Formula; System; Method; Remark; Result
reaction HI* + Cl* → HCl* + I* on Ru(0001) precovered with 7.9 Cl per nm²; periodic surface cell of 1.02 square nanometres; harmonic transition-state theory on r²SCAN+rVV10//rev-vdW-DF2; "the same calculation in rev-vdW-DF2 missed its lab check on clean surfaces' barriers; the barrier may be too high, as the path starts above the reactants' lowest state"; log10 of the backward rate constant in s⁻¹ (300 °C, per site at unit coverages) 0.1
the reaction SiIN(CH3)2* → SiN(CH3)2* + I* on Si-terminated hexagonal MoSi2(10-11); -; harmonic transition-state theory on r²SCAN+rVV10//rev-vdW-DF2; "the same calculation in rev-vdW-DF2 missed its lab check on barriers; the surface itself rearranges; the saddle has no imaginary mode on a rigid slab"; log10 of the backward rate constant in s⁻¹ (300 °C, per site at unit coverages) 2.2
reaction Nb(CH₂)* → Nb* + CH₂* on Si-terminated NbSi₂(101̄2); -; harmonic transition-state theory on rev-vdW-DF2; "this method missed its lab check on barriers; the surface itself rearranges"; log10 of the backward rate constant in s⁻¹ (300 °C, per site at unit coverages) 6.7
the reaction Mo((CH3)3CN)* + O* → Mo(CH3C(CH2)(CH3)N)* + OH* on Mo(110); -; harmonic transition-state theory on rev-vdW-DF2; "this method missed its lab check on barriers; the barrier may be far too high, as the path may not begin at the reactant's lowest pose"; log10 of the backward rate constant in s⁻¹ (300 °C, per site at unit coverages) 5.3
the reaction SiBrI2* → SiBrI* + I* on Si-terminated C49-TiSi2(021) (axes a < c < b); -; harmonic transition-state theory on rev-vdW-DF2; "this method missed its lab check on barriers; the surface itself rearranges; further bonds break past the saddle"; log10 of the backward rate constant in s⁻¹ (300 °C, per site at unit coverages) 5.6
CH₂C(ads) → CH₂(ads) + C(ads) on Si-terminated TaSi₂(101̄2); -; harmonic transition-state theory on optB88-vdW//rev-vdW-DF2; "the same calculation in rev-vdW-DF2 missed its lab check on barriers; the surface itself rearranges"; log10 of the backward rate constant in s⁻¹ (300 °C, per site at unit coverages) 7.6
AlH(CH₃)₂F* → Al(CH₃)₂F* + H* on Al/Ir-terminated IrAl(110); -; harmonic transition-state theory on rev-vdW-DF2; this method missed its lab check on barriers; log10 of the backward rate constant in s⁻¹ (300 °C, per site at unit coverages) 11.0
reaction OH* → H* + O* on Al-terminated RuAl(100) precovered with 20.5 O per nm²; periodic surface cell of 1.07 square nanometres; harmonic transition-state theory on RPBE//rev-vdW-DF2; "the surface itself rearranges; an adsorbed state may be short-lived; the layer has a lower arrangement that the search missed; the barrier may be too high, as the path starts above the reactants' lowest state; the saddle has no imaginary mode on a rigid slab; may include a further rebuilding of the surface"; log10 of the backward rate constant in s⁻¹ (300 °C, per site at unit coverages) -5.6
reaction 2 NH* → NH2* + N* on Hf/N-terminated HfN(100); -; harmonic transition-state theory on RPBE//rev-vdW-DF2; the program warned about an electronic state; log10 of the backward rate constant in s⁻¹ (300 °C, per site at unit coverages) 10.8
reaction Ni(tmeda)(CH3)Cl* + H* → Ni(tmeda)Cl* + CH4* on Al/Ni-terminated NiAl(110); tmeda: tetramethylethylenediamine; harmonic transition-state theory on optB88-vdW//rev-vdW-DF2; the same calculation in rev-vdW-DF2 missed its lab check on barriers; log10 of the backward rate constant in s⁻¹ (300 °C, per site at unit coverages) 0.3
*AlHCl₂ → *AlHCl + *Cl over Co(0001); -; harmonic transition-state theory on r²SCAN+rVV10//rev-vdW-DF2; "the same calculation in rev-vdW-DF2 missed its lab check on barriers; the path may not begin at the reactant's pose"; "log10 of the backward rate constant in s⁻¹ (300 °C, per site at unit coverages) 12.0; log10 of the reaction probability per collision from the gas (300 °C) 0.0"
bond cleavage in MoBr₃* yielding MoBr₂* and Br* on the Mo/N-terminated (001) facet of β-phase Mo₂N; -; harmonic transition-state theory on rev-vdW-DF2; "this method missed its lab check on barriers; no saddle, as the path falls straight to the products; a reactant or product has no intact minimum"; log10 of the backward rate constant in s⁻¹ (300 °C, per site at unit coverages) 6.5
Al(CH₃)₃Cl* + Rh(CO)₂* → Al(CH₃)₂Cl* + Rh(CH₃)(CO)₂* on Rh(111); -; harmonic transition-state theory on rev-vdW-DF2; "this method missed its lab check on barriers; the barrier may be too low, as DFT didn't follow the whole path; only an estimate, as no saddle converged"; log10 of the backward rate constant in s⁻¹ (300 °C, per site at unit coverages) 1.1
the reaction hfac* + CH3OH* → Hhfac* + CH3O* on Ir(111); Hhfac: hexafluoroacetylacetone (enol), hfac: hexafluoroacetylacetonate; harmonic transition-state theory on rev-vdW-DF2; this method missed its lab check on barriers; log10 of the backward rate constant in s⁻¹ (300 °C, per site at unit coverages) 13.1
reaction Al(CH3CH(CH2)CH3)3Cl* + Ti(CH3)Cl2* → Al(CH3CH(CH2)CH3)2Cl* + Ti(CH3CH(CH2)CH3)(CH3)Cl2* on Al-terminated γ-TiAl(110); -; harmonic transition-state theory on r²SCAN+rVV10//rev-vdW-DF2; "the same calculation in rev-vdW-DF2 missed its lab check on barriers; the slab's lower magnetic state isn't used"; log10 of the backward rate constant in s⁻¹ (300 °C, per site at unit coverages) -1.4
surface step TiCl* + H* → Ti* + HCl* over Al-terminated Al₃Ti(110); -; harmonic transition-state theory on RPBE//rev-vdW-DF2; -; log10 of the backward rate constant in s⁻¹ (300 °C, per site at unit coverages) 12.3
reaction star-C4* → CCC* + C* on Co/Si-terminated CoSi(100); star-C4: three bare carbon atoms around a fourth; harmonic transition-state theory on optB88-vdW//rev-vdW-DF2; "the same calculation in rev-vdW-DF2 missed its lab check on barriers; the surface itself rearranges"; log10 of the backward rate constant in s⁻¹ (300 °C, per site at unit coverages) 1.7
reaction SiI3CH3* → SiI2CH3* + I* on Si-terminated ZrSi2(021) (axes c < a < b); -; harmonic transition-state theory on RPBE//rev-vdW-DF2; -; "log10 of the backward rate constant in s⁻¹ (300 °C, per site at unit coverages) -1.2; log10 of the reaction probability per collision from the gas (300 °C) -10.0"
the reaction Ti(NH2)(HI)I3* → Ti(NH2)I3* + HI* on N/Ti-terminated TiN(100); -; harmonic transition-state theory on optB88-vdW//rev-vdW-DF2; "the same calculation in rev-vdW-DF2 missed its lab check on barriers; the path may rise further; only an estimate, as no saddle converged"; log10 of the backward rate constant in s⁻¹ (300 °C, per site at unit coverages) 1.5
the reaction SiCl2I* → SiClI* + Cl* on Ni/Si-terminated NiSi(111); -; harmonic transition-state theory on RPBE//rev-vdW-DF2; "the surface itself rearranges; a bond is so stretched that an adsorbate may be little more than its pieces"; log10 of the backward rate constant in s⁻¹ (300 °C, per site at unit coverages) 4.9
the reaction dmap* → CH3N(CH3)CH2CH(CH2)O* + H* on Al-terminated θ-CuAl2(001); dmap: 1-dimethylamino-2-propoxide; harmonic transition-state theory on r²SCAN+rVV10//rev-vdW-DF2; "the same calculation in rev-vdW-DF2 missed its lab check on barriers; the surface itself rearranges"; log10 of the backward rate constant in s⁻¹ (300 °C, per site at unit coverages) 2.7
Al–Cl bond cleavage (Al(CH₃CH(CH₂)CH₃)2Cl* → Al(CH₃CH(CH₂)CH₃)2* + Cl*) on the Al/Rh termination of RhAl(110); -; harmonic transition-state theory on rev-vdW-DF2; this method missed its lab check on barriers; "log10 of the backward rate constant in s⁻¹ (300 °C, per site at unit coverages) 9.9; log10 of the reaction probability per collision from the gas (300 °C) 0.0"
SiN_ads → N_ads + Si_ads on tetragonal-phase WSi₂(112), Si-terminated; -; harmonic transition-state theory on RPBE//rev-vdW-DF2; the saddle has no imaginary mode on a rigid slab; log10 of the backward rate constant in s⁻¹ (300 °C, per site at unit coverages) 8.0
reaction Al(iPr-amd)(CH3)2* → Al(CH3)2* + iPr-amd* on Cu(111); iPr-amd: N,N'-diisopropylacetamidinate; harmonic transition-state theory on RPBE//rev-vdW-DF2; -; "log10 of the backward rate constant in s⁻¹ (300 °C, per site at unit coverages) 6.2; log10 of the reaction probability per collision from the gas (300 °C) -27.9"
SiF₂I₂(ads) → SiF₂I(ads) + I(ads) on Si-terminated RhSi(011) (MnP type, axes b < a < c); -; harmonic transition-state theory on RPBE//rev-vdW-DF2; -; "log10 of the backward rate constant in s⁻¹ (300 °C, per site at unit coverages) 0.8; log10 of the reaction probability per collision from the gas (300 °C) -8.6"
the reaction Al(C2H5)2I* → Al(C2H5)2* + I* on Al/Sc-terminated Al3Sc(111); -; harmonic transition-state theory on r²SCAN+rVV10//rev-vdW-DF2; "the same calculation in rev-vdW-DF2 missed its lab check on barriers; no saddle, as the path falls straight to the products"; "log10 of the backward rate constant in s⁻¹ (300 °C, per site at unit coverages) 10.9; log10 of the reaction probability per collision from the gas (300 °C) 0.0"
Si₃H₈(a) + Cl(a) → SiH₃SiH₂SiH₂(a) + HCl(a) on Mo₅Si₃(110) (Si-terminated); -; harmonic transition-state theory on optB88-vdW//rev-vdW-DF2; "the same calculation in rev-vdW-DF2 missed its lab check on barriers; a bond is so stretched that an adsorbate may be little more than its pieces; only an estimate, as no saddle converged; a reactant or product has no intact minimum"; log10 of the backward rate constant in s⁻¹ (300 °C, per site at unit coverages) 12.3
*AlCl₂ → *AlCl + *Cl over W(110); -; harmonic transition-state theory on rev-vdW-DF2; this method missed its lab check on barriers; log10 of the backward rate constant in s⁻¹ (300 °C, per site at unit coverages) 7.1
CH₂NH* → CH₂* + NH* reaction on silicon-terminated PtSi(011) (axes b < a < c); -; harmonic transition-state theory on r²SCAN+rVV10//rev-vdW-DF2; "the same calculation in rev-vdW-DF2 missed its lab check on barriers; the surface itself rearranges"; log10 of the backward rate constant in s⁻¹ (300 °C, per site at unit coverages) 6.4
the reaction SiH2Cl2* → SiHCl2* + H* on Si-terminated CoSi2(111) precovered with 6.3 CH2CHCH2 per nm²; 1.12 nm² cell; harmonic transition-state theory on RPBE//rev-vdW-DF2; "the surface itself rearranges; an adsorbed state may be short-lived; the search may have missed a lower arrangement of the layer; the barrier may be too low, as DFT didn't follow the whole path; a lower path may have been missed"; log10 of the backward rate constant in s⁻¹ (300 °C, per site at unit coverages) 0.9
dissociation of adsorbed SiBr₃I into SiBr₃* and I* on Si-terminated Mo₃Si(110); -; harmonic transition-state theory on RPBE//rev-vdW-DF2; DFT didn't follow the whole path; "log10 of the backward rate constant in s⁻¹ (300 °C, per site at unit coverages) -0.7; log10 of the reaction probability per collision from the gas (300 °C) -8.1"